DFT results

formula & theory & result \\
\hline
indium ad-atom on a single freestanding sheet of 2H-phase MoSe$_{2}$ & r2SCAN+rVV10 & favored charge state with the Fermi energy at the gap centre 1 e \\
Nb-on-W substitutional defect in suspended monolayer 2H-WS$_{2}$ subjected to 2% equibiaxial tension & HSE06 hybrid DFT & favored charge state with the Fermi energy at the gap centre -1 e; most positive stable charge state 0.00 e; lower limit of the stable charge-state range -1 e \\